DFT results

- monoclinic SnMgAc2S6 in P2_1/c: r2SCAN meta-GGA enthalpy of formation -1.8 eV per atom
- La2YGe2 in P4/mbm: r2SCAN meta-GGA enthalpy of formation -0.9 eV per atom
- orthorhombic Al2Au10La in Fmmm: r2SCAN meta-GGA enthalpy of formation -0.4 eV per atom
- Y3CuGa3Si2 in P-62m: r2SCAN meta-GGA enthalpy of formation -0.7 eV per atom
- NaCuNpCl6 in P-31c: r2SCAN+U+rVV10 enthalpy of formation -1.8 eV per atom
- monoclinic UCu2I8 in C2/m: r2SCAN+rVV10 enthalpy of formation -0.6 eV per atom
- tetragonal NpLi2NaO4 in I-4m2: r2SCAN+U enthalpy of formation -2.6 eV per atom
- Pt2InBi2 in P21/m: r2SCAN meta-GGA enthalpy of formation -0.3 eV per atom